Computed values

At the TASK level, an O vacancy with added F near the interface of monoclinic HfO2(001) on amorphous SiO2 (6.2 Å into the amorphous SiO2 from interface 1) (remark: one site in one model; the same calculation in HSE06 missed its lab check) shows a Fermi level above the monoclinic HfO$_{2}$ VBM at which charge states +1 and -1 have equal formation energy of 4.25 eV.